Simulation summary

Q: What does DFT (PBEsol) give for monoclinic Mg2Pt4Y3Ca in #5?
A: The volume is 21 Å³ per atom.

Task: estimate the r2SCAN+rVV10 result for MgLaNiSi2 in I-4m2.
Answer: volume 18 Å³ per atom